Task: estimate the DFT-r2SCAN result for interstitial oxygen near the interface of an Al2O3 layer on Ga-terminated GaAs(001) (0.7 Å into the GaAs from interface 2, the lower cation-terminated (001) face of GaAs against Al2O3, bonded to 4 Al at charge 0, bonded to 2 Al at charge -2) (remark: one site in one model; the defect moves or rebonds away from this site; its depth differs with its charge; the same calculation in HSE06 missed its lab check).
Answer: transition level above valence band of GaAs (0/-2) 0.49 eV